DFT-PBEsol predicts that Ni2AsBi (P-6m2) (remark: without LO-TO splitting) has a top zone-centre optical mode of 268 cm⁻¹. SevenNet-0 (machine-learned potential) gives TiNbSi4 (F222) (remark: without LO-TO splitting) a top zone-centre optical mode of 336 cm⁻¹. EAM (force field) predicts that Ni3Al4 (C2/m) (remark: without LO-TO splitting) has a top zone-centre optical mode of 374 cm⁻¹. DFT-PBE gives ZrMoN2 (P-6m2) (remark: without LO-TO splitting) a top zone-centre optical mode of 597 cm⁻¹. MACE-MPA-0 (machine-learned potential) gives AgCu3O2 (R-3m) (remark: without LO-TO splitting) a top zone-centre optical mode of 587 cm⁻¹. SevenNet-0 (machine-learned potential) predicts that FeCoNi2B2 (Fmm2) (remark: without LO-TO splitting) has a top zone-centre optical mode of 541 cm⁻¹. DFT-PBE gives GaAl4P4As (Cm) (remark: without LO-TO splitting) a top zone-centre optical mode of 428 cm⁻¹. PET-OMat-S (machine-learned potential) predicts that ordered Hg0.8Zn0.2Se (R3m) (remark: without LO-TO splitting) has a top zone-centre optical mode of 200 cm⁻¹. PET-OMAD-S (machine-learned potential) gives Hf3TiNb2N6 (C2/m) (remark: without LO-TO splitting) a top zone-centre optical mode of 608 cm⁻¹. MACE-MPA-0 (machine-learned potential) predicts that AuCuSn2 (Imm2) (remark: without LO-TO splitting) has a top zone-centre optical mode of 190 cm⁻¹. PET-OMat-S (machine-learned potential) gives SrGeMoO6 (P312) (remark: without LO-TO splitting) a top zone-centre optical mode of 730 cm⁻¹. MACE-MPA-0 (machine-learned potential) predicts that GaAlNP (R3m) (remark: without LO-TO splitting) has a top zone-centre optical mode of 591 cm⁻¹. DFT-PBEsol predicts that TiTaRu2 (P4/mmm) (remark: without LO-TO splitting) has a top zone-centre optical mode of 278 cm⁻¹. DFT-PBE predicts that NiAs2 (Fm-3m) (remark: without LO-TO splitting) has a top zone-centre optical mode of 165 cm⁻¹. DFT-PBEsol predicts that Cd2PI (P3m1) (remark: without LO-TO splitting) has a top zone-centre optical mode of 300 cm⁻¹. PET-OMAD-S (machine-learned potential) predicts that TiVC2 (P4/mmm) (remark: without LO-TO splitting) has a top zone-centre optical mode of 679 cm⁻¹. MACE-MPA-0 (machine-learned potential) gives AgSnTeSe (R3m) (remark: without LO-TO splitting) a top zone-centre optical mode of 135 cm⁻¹. SevenNet-l3i5 (machine-learned potential) predicts that HfNiSi2 (Pmn21) (remark: without LO-TO splitting) has a top zone-centre optical mode of 409 cm⁻¹. MACE-MPA-0 (machine-learned potential) gives Zr2PtNi (P2_1/m) (remark: without LO-TO splitting) a top zone-centre optical mode of 181 cm⁻¹. PET-MAD-S 1.6+D3(BJ) (machine-learned potential) predicts that Bi4SSe3Te2 (C2/m) (remark: without LO-TO splitting) has a top zone-centre optical mode of 183 cm⁻¹. SevenNet-0 (machine-learned potential) predicts that KLaC2O6 (Pmn21) (remark: without LO-TO splitting) has a top zone-centre optical mode of 1524 cm⁻¹. MACE-MPA-0 (machine-learned potential) predicts that ordered W0.5Mo0.5Si2 (C2/m) (remark: without LO-TO splitting) has a top zone-centre optical mode of 400 cm⁻¹. MACE-MPA-0 (machine-learned potential) gives VSiC2 (P3m1) (remark: without LO-TO splitting) a top zone-centre optical mode of 733 cm⁻¹. MACE-MPA-0 (machine-learned potential) predicts that SnIrO4 (I41md) (remark: without LO-TO splitting) has a top zone-centre optical mode of 687 cm⁻¹.